According to r²SCAN+rVV10, Ge3Sb2O9 in P63/m has a formation energy of -1.69 eV/atom.